First-principles data

r²SCAN gives Mn on Ga's site in wurtzite GaN (P63mc) (neutral, 4 unpaired electrons) a displacement of Mn from the lattice site of 0.01 Å.

LAK on r2SCAN geometries predicts that an In atom (bonded to 5 O; to 6 O without the defect; 2.60 Å from the defect) at an O vacancy (charge +2; the missing O was bonded to 3 In and 1 Zn; nearest metals In at 2.3 Å, In at 2.3 Å, Zn at 2.6 Å, In at 2.6 Å and In at 3.7 Å) in In-Ga-Zn oxide (amorphous, 5:1:3 metal atomic ratio) (remark: such values missed their lab check, which had only other elements; a learned potential made the glass) has a quadrupole coupling C_Q of ¹¹⁵In of 193 MHz.

rev-vdW-DF2//r2SCAN+rVV10 predicts that bis(ethylcyclopentadienyl)ruthenium adsorbed on a full inhibitor layer of ethanol (bound by EtOH → C2H5O* + ½ H2; 4.7 per nm²) on bare Cu(111) (1.48 nm² cell) (remark: not checked against measurements) has a molecular adsorption energy (negative if bound) of -0.51 eV.

harmonic transition-state theory on rev-vdW-DF2 gives the elementary step CNH* + * → CN* + H* on Al$_3$Ti(110) with Al termination (remark: this method missed its lab check on barriers) a log10 of the forward rate constant in s⁻¹ (200 °C) of 3.5, a log10 of the forward rate constant in s⁻¹ (300 °C) of 5.3, a log10 of the forward rate constant in s⁻¹ (400 °C) of 6.5 and a log10 of the backward rate constant in s⁻¹ (300 °C, per site at unit coverages) of 3.3.

HSE06 (partly with r2SCAN force constants) + T-matrix and Boltzmann transport predicts that a Ni$_{\mathrm{i}}$ center in zinc-blende indium monophosphide (#216) (charge state 0, 1×10²⁰ defects per cm³) (remark: the same calculation in r2SCAN missed its lab check; rough, as an atom is too loosely held to be harmonic) has a mean phonon-defect scattering rate from the force-constant change alone (0.5 THz) of 0.018 ns⁻¹, a mean phonon-defect scattering rate from the force-constant change alone (1 THz) of 0.63 ns⁻¹, a mean phonon-defect scattering rate from the force-constant change alone (1.5 THz) of 15 ns⁻¹, a mean phonon-defect scattering rate from the force-constant change alone (2 THz) of 51 ns⁻¹ and a mean phonon-defect scattering rate from the force-constant change alone (3 THz) of 30 ns⁻¹.

transition-state theory on r2SCAN+rVV10 predicts that MoO2Cl2 adsorbed on a full inhibitor layer of butylphosphonic acid (bound by BuPO3H2 + OH* → PC4H10O3* + H2O; 5.4 per nm²), less one molecule per cell, on amorphous Al$_2$O$_3$ film surface with an areal OH density of 7.2/nm² (lateral cell area: 1.11 nm²) (remark: not checked against measurements; one patch of a glass that a learned potential made; the reference layer relaxed to a lower form; the slab has a lower form; with estimated vibrations) has a Arrhenius activation energy of molecular desorption (400 °C) of 1.12 eV, a log10 of the prefactor of molecular desorption in s⁻¹ (400 °C) of 18.4, a log10 of the rate constant of molecular desorption in s⁻¹ (250 °C) of 7.6, a log10 of the rate constant of molecular desorption in s⁻¹ (400 °C) of 10.0 and a log10 of the rate constant of molecular desorption in s⁻¹ (550 °C) of 11.5.

r²SCAN gives a substitutional nitrogen impurity (N_O) in amorphous In-Ga-Zn-O of composition In:Ga:Zn = 3:2:1 (threefold O site in the pristine host, with Zn at 2.01 Å and In at 2.04 and 2.10 Å) (remark: a learned potential made the glass; not checked against measurements, and a related check on crystals missed; the RPA puts such levels lower in energy; one site in one model) a transition level below conduction band (+1/-1) of 0.57 eV.

HSE06 on r2SCAN geometries predicts that an O atom (bonded to 3 Zn; to 4 Zn without the defect; 3.53 Å from the defect) at interstitial H (charge +1; as a hydroxyl; nearest metals Zn at 2.5 Å, Zn at 2.5 Å, Zn at 2.5 Å, Zn at 2.9 Å and Ga at 2.9 Å) in amorphous oxide of Ga and Zn in the atomic ratio 1:2 (remark: such values missed their lab check; a learned potential made the glass) has a quadrupole coupling C_Q of ¹⁷O of 5.29 MHz.

RPBE//rev-vdW-DF2 predicts that the reaction Ta((CH3)3CN)(N(CH3)2)(NH2)* → Ta((CH3)3CN)(NH2)* + N(CH3)2* on N-terminated ε-TaN(10-11) (remark: this method puts whole depositions too far uphill) has a reaction energy (each species adsorbed separately) of -0.18 eV.

LAK predicts that SrNi$_2$Ge$_2$ (#139) (relaxed using the r2SCAN functional) has a ballistic conductance per area (across the (001) plane) of 0.523 ×10¹⁵ S/m², a ballistic conductance per area (across the (100) plane) of 0.776 ×10¹⁵ S/m², a ballistic conductance per area (across the (110) plane) of 0.744 ×10¹⁵ S/m², a ballistic conductance per area (across the (101) plane) of 0.777 ×10¹⁵ S/m² and a ballistic conductance per area (across the (111) plane) of 0.748 ×10¹⁵ S/m².

r2SCAN ΔSCF gives an O atom (neighbours Ga at 1.88 Å (which has 4 O), Ga at 1.94 Å (5 O), In at 2.12 Å (5 O); 2.93 Å from the defect) at an O vacancy (charge 0; the missing O was bonded to 3 In and 1 Ga; nearest metals Ga at 1.6 Å, In at 1.9 Å, In at 2.4 Å, In at 2.5 Å and In at 3.7 Å) in amorphous oxide of In and Ga in the atomic ratio 3:1 (remark: not checked against measurements; a learned potential made the glass) a core-level O 1s binding-energy shift (relative to its element's mean in the defect-free film) of 0.22 eV.

LAK ΔSCF on r2SCAN geometries predicts that an O atom (neighbours Zn at 2.03 Å (which has 5 O), In at 2.05 Å (6 O), In at 2.14 Å (4 O); 3.57 Å from the defect) at an O vacancy holding one H (charge -1; as H on metal; the missing O was bonded to 1 In, 1 Ga and 1 Zn; nearest metals Zn at 1.6 Å, In at 2.0 Å, Ga at 2.5 Å, Zn at 3.1 Å and Zn at 3.5 Å) in amorphous InGaZnO4 (cooled at 270 K/ps) (remark: not checked against measurements; a learned potential made the glass; it may ionize in a larger cell; metals trap two of the electrons, and in HSE06 such forms are almost never as stable as charge +1; includes a lasting rearrangement of the glass; without the cell's charged background, about 0.2 eV higher per unit of positive charge) has a core-level O 1s binding-energy shift (relative to its element's mean in the defect-free film) of -1.54 eV.